Within OFR2, MoN2 [P-6m2] is found to have an atomic volume of 9 Å³ per atom.
As1 Be4 P3 Ra2 [#38] was studied in HSE06, where its calculated VBM–CBM gap equals 1.0 eV.
Within GGA-PBEsol, Au3 Cu4 In1 Sn4 [#121] (remark: doubtful) is found to have an energy relative to the composition-weighted average of CuInSn and CuAuSn in their P42/mmc forms of -5.340 meV atom⁻¹.
In1 Sc1 Zr4 [#65] was studied in AM05 (remark: doubtful: it includes the strain energy of another functional's geometry), where its formation energy from the elements equals -0.2 eV atom⁻¹.